GGA-PBEsol run on B1 indium mononitride, (110)-oriented surface, t_film = 11.5 Å finished: specific surface energy = 1.69 J m⁻²